Calculated properties

crystal	symmetry	theory	remark	result
orthorhombic CrFe2AlB4	Pmmm	r²SCAN	the magnetic order is undecided	site magnetic moment (max.) 1.64 μB; μ0M 0.00 T; absolute spin polarisation at the Fermi level 0.00 %; energy by which FM order is favored over the best competing order -2 meV per magnetic atom
trigonal Hf3Se5	P31m	r2SCAN+D4	the magnetic order is undecided	site magnetic moment (max.) 0.10 μB; μ0M 0.06 T; absolute spin polarisation at the Fermi level 13 %
monoclinic Pb27CoSn8Te36	Pm	r2SCAN+rVV10	-	site magnetic moment (max.) 2.37 μB; μ0M 0.00 T; energy by which FM order is favored over the best competing order -3 meV per magnetic atom
orthorhombic CaNi2O4	Cmcm	r²SCAN	the magnetic order is undecided	site magnetic moment (max.) 0.92 μB; μ0M 0.34 T; absolute spin polarisation at the Fermi level 100 %; energy by which FM order is favored over the best competing order 4 meV per magnetic atom